Computed values

Sc2GeSe (space group I41/amd) / the RPA on formation and cohesion (on r2SCAN's orbitals) / RPA formation energy: -1.35 eV atom⁻¹ / atomisation energy per atom within the random phase approximation (RPA): 4.88 eV atom⁻¹
potassium carbodiimide (K2CN2) (space group C2/m, #12) / the RPA on formation and cohesion (on r2SCAN's orbitals) / RPA formation energy: -0.53 eV atom⁻¹
CaMg2P2 (space group P-3m1, #164) / the RPA on formation and cohesion (on r2SCAN's orbitals) / RPA formation energy: -1.14 eV atom⁻¹ / atomisation energy per atom within the random phase approximation (RPA): 3.34 eV atom⁻¹
Ca5Al2 (space group R-3m, #166) / the RPA on formation and cohesion (on r2SCAN's orbitals) / RPA formation energy: -0.15 eV atom⁻¹ / atomisation energy per atom within the random phase approximation (RPA): 2.18 eV atom⁻¹